Simulation summary

Y2MgAu2 in No. 127 by r2SCAN meta-GGA => ε2 at 0.5 eV excluding the intraband (Drude) term 62, ε2 at 0.75 eV excluding the intraband (Drude) term 39, ε2 at 1 eV excluding the intraband (Drude) term 38, ε2 at 1.25 eV excluding the intraband (Drude) term 26, ε2 at 1.5 eV excluding the intraband (Drude) term 20, ε2 at 2 eV excluding the intraband (Drude) term 9.1
Ca5AgAl2 in No. 140 by r2SCAN meta-GGA => ε2 at 0.5 eV excluding the intraband (Drude) term 83, ε2 at 0.75 eV excluding the intraband (Drude) term 40, ε2 at 1 eV excluding the intraband (Drude) term 25, ε2 at 1.25 eV excluding the intraband (Drude) term 34, ε2 at 1.5 eV excluding the intraband (Drude) term 19, ε2 at 2 eV excluding the intraband (Drude) term 11